DFT results

With r2SCAN, we obtain for a monoclinic SnGe7B24(100) slab (Cm, monoclinic) (remark: may be polar) a surface energy of 1.8 J/m2.
With r2SCAN+rVV10, we obtain for a cubic Be4TeSe3(210) slab (P-43m, cubic) a surface energy of 1.1 J/m2.